First-principles data

According to r2SCAN+U, KTl$_{2}$PuCl$_{6}$ (#14) has a net magnetic moment of 0.50 μB/atom. At the r2SCAN level, Sr$_{3}$Cu$_{2}$TaO$_{9}$ (#164) shows a net magnetic moment of 0.00 μB/atom. According to r2SCAN+U, KNiTc$_{2}$O$_{8}$ (#12) has a net magnetic moment of 0.08 μB/atom. According to r2SCAN+U, Ba$_{2}$Mn$_{2}$PO$_{3}$F$_{7}$ (#14) has a net magnetic moment of 0.00 μB/atom.